formula & space group & system & functional & result \\
\hline
Mn₃Mo₂Si & P6₃/mmc & double counting: fixed, kelvin: 600 & PBEsol+DMFT at 600 K with a fixed double counting, paramagnetic & energy gap from paramagnetic DMFT 0.0 eV; DMFT mass enhancement 2.30; DMFT electronic specific heat coefficient per formula unit 71.7 mJ/(mol K²); long-lived local magnetic moment (DMFT) 1.30 Bohr magnetons; instantaneous local moment (DFT+DMFT) 2.31 Bohr magnetons \\
Fe₄GeSi₄ & P4mm & double counting: fixed, bands: r2scan, kelvin: 600 & r2SCAN+DMFT at 600 K with a fixed double counting, paramagnetic & energy gap from paramagnetic DMFT 0.0 eV; DMFT mass enhancement 1.32; DMFT electronic specific heat coefficient per formula unit 4.3 mJ/(mol K²); maximum single-axis long-lived local moment of the paramagnetic phase from DMFT 0.20 Bohr magnetons; maximum instantaneous local moment along a single axis (DMFT) 1.58 Bohr magnetons \\
Cu₄Pd₅Ni₃ & P4/mmm & double counting: fixed, bands: r2scan, kelvin: 600 & r2SCAN+DMFT at 600 K with a fixed double counting, paramagnetic & energy gap from paramagnetic DMFT 0.0 eV \\
1T-vanadium diselenide & - & - & PBEsol+DMFT at 600 K with a fixed double counting, paramagnetic & energy gap from paramagnetic DMFT 0.0 eV; DMFT mass enhancement 1.70; DMFT electronic specific heat coefficient per formula unit 12.5 mJ/(mol K²); maximum instantaneous local moment along a single axis (DMFT) 1.95 Bohr magnetons; maximum single-axis long-lived local moment of the paramagnetic phase from DMFT 0.70 Bohr magnetons \\
NbMnP & Pnma & double counting: fixed, bands: r2scan, kelvin: 600 & r2SCAN+DMFT at 600 K with a fixed double counting, paramagnetic & energy gap from paramagnetic DMFT 0.0 eV; maximum single-axis long-lived local moment of the paramagnetic phase from DMFT 0.68 Bohr magnetons; maximum instantaneous local moment along a single axis (DMFT) 1.99 Bohr magnetons \\
In₂CrTi₅ & I4/mcm & u: 5.9, double counting: fixed, bands: pbesol, kelvin: 600 & PBEsol+DMFT at 600 K with U = 5.9 eV and a fixed double counting, paramagnetic & energy gap from paramagnetic DMFT 0.0 eV; DMFT mass enhancement 1.40; DMFT electronic specific heat coefficient per formula unit 29.5 mJ/(mol K²); maximum single-axis long-lived local moment of the paramagnetic phase from DMFT 0.31 Bohr magnetons; maximum instantaneous local moment along a single axis (DMFT) 2.13 Bohr magnetons \\
L12 GaFe₃ & Pm-3m & double counting: fixed, kelvin: 600 & r2SCAN+DMFT at 600 K with a fixed double counting, paramagnetic & energy gap from paramagnetic DMFT 0.0 eV; maximum single-axis long-lived local moment of the paramagnetic phase from DMFT 1.70 Bohr magnetons; maximum instantaneous local moment along a single axis (DMFT) 2.28 Bohr magnetons \\
Pd₅TiSe & P4/mmm & double counting: fixed, bands: r2scan, kelvin: 600 & r2SCAN+DMFT at 600 K with a fixed double counting, paramagnetic & energy gap from paramagnetic DMFT 0.0 eV; DMFT mass enhancement 1.08; DMFT electronic specific heat coefficient per formula unit 6.7 mJ/(mol K²); maximum single-axis long-lived local moment of the paramagnetic phase from DMFT 0.07 Bohr magnetons; maximum instantaneous local moment along a single axis (DMFT) 1.52 Bohr magnetons \\